Simulation summary

- bare Co(0001): r²SCAN+rVV10 E_vac − EF 5.11 eV